Computed values

Q: What does DFT (PBE) give for Si2As3PO14 in P1?
A: The electron effective mass is 0.51 electron masses.